DFT results

We ran rev-vdW-DF2 on loss of a C atom from CCCCC* to the Ru(10-15) surface, leaving CCCC* + C* (remark: not checked against measurements) and found that its reaction energy (each species adsorbed separately) is -0.62 eV.
We ran optB88-vdW//rev-vdW-DF2 on the reaction CN* → C* + N* on Si-terminated C54-TiSi2(111) (remark: not checked against measurements; the surface itself rearranges) and found that its reaction energy (each species adsorbed separately) is -1.31 eV.
When BH₃* + Cl* → BH₂* + HCl* on Rh(111) predosed to 6.0 Cl per nm² (1.01 nm² cell) is calculated with RPBE//rev-vdW-DF2 (remark: not checked against measurements), the reaction energy (each species adsorbed separately) is 0.25 eV.
We ran optB88-vdW//r2SCAN+rVV10 on the reaction triazole → C2H2N3* + H* (by C-H scission; triazole = 1,2,4-triazole) on bare W(110) slab (1.13 nm² cell) (remark: not checked against measurements) and found that its reaction energy (from the separated reactants to the adsorbed products) is -2.32 eV.